{"formula": "Re₃MoS₄Te₄", "sg": "R3m", "xc": "r²SCAN", "formation energy per atom [eV per atom]": -0.51}
{"formula": "carbon dioxide-III", "sg": "Cmce", "xc": "EV93", "CBM effective mass [mₑ]": 0.74}
{"formula": "CrNi3Te4", "sg": "R3m", "case": "spins parallel", "xc": "LDA", "average volume per atom [Å^3/atom]": 21.3}
{"formula": "BiFe₂AlO₆", "sg": "P4/mmm", "xc": "HSEsol", "theoretical bandgap energy [eV]": 0.00}
{"formula": "SrSbO₃", "sg": "C2/m", "xc": "LDA", "theoretical bandgap energy [eV]": 1.01}
{"formula": "WAg₂Ni₂", "sg": "C2/m", "xc": "r²SCAN", "mass per unit volume [g cm⁻³]": 12.10, "average nearest-neighbor distance ⟨dNN⟩ [Å]": 2.516, "lattice parameter a [Å]": 8.718, "cell length b [Å]": 3.320, "length of lattice vector c [Å]": 6.510, "lattice parameter β (conventional cell) [deg]": 131.2}
{"formula": "A15 Nb₃Si", "case": "uniaxial strain ε = +0.8% along [001]", "xc": "HSE", "theoretical bandgap energy [eV]": 0.00, "expt.": "unstrained Nb3Si (A15, Pm-3n): band gap = 0 eV (a metal, no gap)"}
{"formula": "CaPdAgSi₂", "sg": "I4̄m2", "xc": "rMS-RPBEl", "average volume per atom [Å^3/atom]": 18.3}
{"formula": "Ca₂GeSe₄", "sg": "Cmmm", "xc": "HLE17", "median of the energy distribution of optical transitions [eV]": 4.479}
{"formula": "Sc2InSbO6", "sg": "R3", "xc": "r²SCAN", "B0 [GPa]": 138}
{"formula": "GeSbTe3", "sg": "P21/m", "xc": "r²SCAN+rVV10", "lattice parameter a [Å]": 7.074, "cell length b [Å]": 4.116, "length of lattice vector c [Å]": 10.43, "mass per unit volume [g cm⁻³]": 6.314, "average nearest-neighbor distance ⟨dNN⟩ [Å]": 2.878, "lattice parameter β (conventional cell) [deg]": 90.93}
{"formula": "In₈Ge₃", "sg": "C2/m", "xc": "PET-OMAD-S (machine-learned potential)", "remark": "doubtful: it relaxed to a cell whose proportions differ from the given one's by over 8%", "average volume per atom [Å^3/atom]": 23.6}
{"formula": "Al₃N₂As", "sg": "I4̄m2", "xc": "PET-OMAD-S (machine-learned potential)", "average volume per atom [Å^3/atom]": 13.7}
{"formula": "ScBi₃Ru₂O₉", "sg": "C2/m", "xc": "PBEsol+DMFT", "maximum long-time d-shell magnetic moment in the paramagnetic phase [μ_B]": 0.684, "largest instantaneous d-electron local moment [μ_B]": 1.411, "QP mass enhancement": 2.254}
{"formula": "Co₂NiPt₃", "sg": "P3m1", "xc": "GGA-PBEsol", "formation energy per atom [eV per atom]": 0.01}
{"formula": "SiGe₄C₃", "sg": "I4̄2m", "case": "biaxial ε∥ = +4.5%, (100) plane", "xc": "rSCAN", "average volume per atom [Å^3/atom]": 14.9}
{"formula": "Pd2CuSn", "sg": "Fm-3m", "xc": "LDA", "remark": "without LO-TO splitting", "highest Γ-point phonon frequency [cm^-1]": 187}
{"formula": "HoFe3B2", "sg": "P6/mmm", "xc": "PBEsol+SOC", "largest atomic spin magnetic moment [μ_B]": 3.511, "highest atom-resolved orbital moment mL in absolute value [μ_B]": 3.172}
{"formula": "NdY₂O₄Cl", "sg": "P4/mmm", "xc": "PBEsol+SOC", "largest atomic spin magnetic moment [μ_B]": 2.716, "highest atom-resolved orbital moment mL in absolute value [μ_B]": 1.922}
{"formula": "cubic SrSnO3", "sg": "Pm-3m", "case": "+3% biaxial strain in the (111) plane, other dimensions held", "xc": "HSE", "CBM effective mass [mₑ]": 0.20}
{"formula": "AlTi4Mo5", "sg": "P4/mmm", "xc": "r²SCAN", "average volume per atom [Å^3/atom]": 15.7}
{"formula": "TaVSi", "sg": "P4/nmm", "xc": "LAK", "formation energy per atom [eV per atom]": -0.62}
{"formula": "BaLaNO", "sg": "Pca21", "xc": "AM05", "theoretical Eg^dir [eV]": 1.240}
{"formula": "zirconium trisulphide (ZrS₃)", "sg": "Cmcm", "case": "uniaxial strain ε = +0.5% along [001]", "xc": "MN12-SX", "theoretical bandgap energy [eV]": 2.05, "expt.": "unstrained ZrS3 (ZrSe3 type, P21/m): optical gap = 2.2 eV (optical absorption)"}
{"formula": "trigonal barium silicide", "case": "biaxial ε∥ = -1.5%, (112̄0) plane", "xc": "N12-SX", "density of states N(E) averaged over approximately EF ± 0.2 eV [states/eV per atom]": 0.241, "average vF [10⁵ m/s]": 6.851}
{"formula": "LiPAsN", "sg": "I2₁2₁2₁", "xc": "PET-OMat-S (machine-learned potential)", "formation energy per atom [eV per atom]": -0.29}
{"formula": "In₇NP₃As₃", "sg": "R3m", "xc": "SevenNet-0 (machine-learned potential)", "elastic constant C44 [GPa]": 13.81, "Poisson's ratio (Voigt–Reuss–Hill average)": 0.337, "Vickers hardness (empirical model) [GPa]": 2.821, "longitudinal sound velocity vl (polycrystalline) [km s⁻¹]": 3.834, "polycrystalline transverse sound velocity [km s⁻¹]": 1.900, "Debye temperature from elastic wave velocities [K]": 214.3}
{"formula": "CaTiGe₂O₇", "sg": "C2", "xc": "HSE", "average volume per atom [Å^3/atom]": 12.4}
{"formula": "Mg₄Zn₃CdSe₈", "sg": "C2", "case": "+4.5% strain along [001], no Poisson relaxation", "xc": "AM05", "theoretical bandgap energy [eV]": 1.68}
{"formula": "ZrRu₃Ge₂Si₂", "sg": "Pm", "xc": "GGA-PBEsol", "density of states N(E) averaged over approximately EF ± 0.2 eV [states/eV per atom]": 0.599, "Hill-averaged shear modulus GH [GPa]": 30.42, "Young's modulus (Voigt–Reuss–Hill average) [GPa]": 86.19, "Poisson's ratio (Voigt–Reuss–Hill average)": 0.417, "longitudinal sound velocity vl (polycrystalline) [km s⁻¹]": 5.010, "polycrystalline transverse sound velocity [km s⁻¹]": 1.895}
{"formula": "C4H7BrINTe2", "sg": "Cc", "xc": "HSE", "average volume per atom [Å^3/atom]": 18.5}
{"formula": "1T-platinum disulphide", "case": "under +2.25% shear between [11̄00] and [0001]", "xc": "GFN1-xTB (tight binding)", "remark": "doubtful: it relaxed to a cell whose proportions differ from the given one's by over 8%", "E_strained − E_unstrained [meV/atom]": -49.00, "shear stress τ [GPa]": 1.946}